* ScNiRu intermetallic [Imma, #74], (001) face, 2 Ni termination above Sc and, on the other side, Sc termination above 2 Ru: DFT (r2SCAN) γ_avg 2.17 J/m², average tensile surface stress (τ11 + τ22)/2 2.2 N/m
* YCo2Ge2 [I4/mmm], (001) surface, ending in half a plane of Y over Ge: DFT (r2SCAN) tensile surface stress τ averaged over in-plane directions 0.5 N/m
* GaS2 [P-1], (11-1) surface, ending in S over Ga: r²SCAN+rVV10 surface relaxation Δz of the outer S atoms (relative to the slab center, outward positive) 0.40 Å
* wurtzite GaN [P63mc], vacancy of N next to interstitial H: hybrid DFT (HSE06) (remark: the atom fills the vacancy) binding energy of the complex for p-type limit, EF = Ev (positive = bound) -0.06 eV, binding energy of the complex for EF = Ev + Eg/2 (positive = bound) 0.80 eV
* C3H5KN4O3S [P2_1/c, #14]: hybrid DFT (HSE06) theoretical Eg (monolayer) 6.06 eV
* ErMn2Si2 (erbium manganese silicide) [I4/mmm, #139], (001) face, a half layer of Er termination above Si: DFT (r2SCAN) WF 3.03 eV
* silver selenogallate(100) [Pmn2_1, #31], AgGaSe2 termination above AgGaSe2: r²SCAN+rVV10 surface formation energy 0.29 J/m²
* tungstenite (tungsten(IV) sulfide) [P6_3/mmc, #194], S-site Cl complexed with W-site Re (ClS–ReW): DFT (r2SCAN) (+1/0) level relative to the valence band maximum 0.35 eV
* rock salt magnesium monoxide, vacancy-mediated In diffusion on the Mg sublattice, charge state -1: RPA+ on r²SCAN's orbitals (remark: this method missed its lab check) migration barrier in all three dimensions 2.35 eV
* Al5C3N [P6_3mc, #186]: DFT (r2SCAN) formation energy -0.48 eV/atom
* BaNi2(PO4)2 [R-3], (01-12) surface, ending in O over Ni, from the bulk band edges: r²SCAN+U E_vac − E_CBM 2.57 eV
* strontium zincate(102) [Pnma, #62], SrO termination above Sr: DFT (r2SCAN) surface relaxation Δz of the outer Sr atoms (relative to the slab center, outward positive) -0.24 Å, surface relaxation Δz of the outer O atoms (relative to the slab center, outward positive) -0.12 Å
* rubidium metavanadate(120) [Pbcm, #57], 2 O termination above O, from the bulk band edges: DFT (r2SCAN) IP 7.50 eV
* W2FeB2 [P4/mbm], (201) surface, ending in B over W: DFT (r2SCAN) surface relaxation Δz of the outer B atoms (relative to the slab center, outward positive) -0.04 Å
* CuGePSe(10-11) [R3m, #160], a half layer of Cu termination above Se: DFT (r2SCAN) WF 5.49 eV
* KAs4O6(N3) [P6/mmm], (0001) surface, ending in half a plane of K over 3 O: DFT (r2SCAN) surface formation energy 0.24 J/m²
* CuBSeS [Cc, #9], missing Se atom (VSe): r²SCAN with HSE06 band edges unpaired electron count at charge +2 0.00, unpaired electron count at charge 0 0.00, unpaired electron count at charge -1 1, unpaired electron count at charge -2 0.00
* BiAsSe(001) [Pnma, #62], Se termination above Bi and As: r²SCAN+rVV10 surface formation energy 0.56 J/m²
* Bi7O5F11(100) [C2, #5], F termination above BiF: DFT (r2SCAN) surface relaxation Δz of the outer F atoms (relative to the slab center, outward positive) -0.03 Å
* divanadium trisulfide(001) [P-1, #2], a half layer of S termination above V, 2 S, 2 V, 2 S, V, 2 S and V: DFT (r2SCAN) tensile surface stress τ averaged over in-plane directions 0.0 N/m
* Ba2SrO3 (barium strontium oxide) [Immm, #71], Sr-on-Ba antisite (SrBa): r²SCAN with HSE06 band edges unpaired electron count at charge +1 1, unpaired electron count at charge 0 0.00
* Eu2Cu(SO4)2(TeO3)2 [P-1], (010) surface, ending in O over O and EuSO2Te: DFT (r2SCAN) sphere-integrated magnetic moment of the topmost europium atoms 6.11 μ_B, sphere-integrated magnetic moment of the topmost copper atoms 0.45 μ_B
* Li3RhH6 (lithium rhodium hydride) [Pnma, #62], (001) face, H termination above a half layer of Li and 2 H, from the bulk band edges: DFT (r2SCAN) E_vac − E_CBM 2.71 eV
* UO2(SeO3) [P21/m], (101) surface, ending in 2 O over 2 O and O: r²SCAN+rVV10 filled surface-state level above Ev 0.12 eV, tensile surface stress τ averaged over in-plane directions 0.4 N/m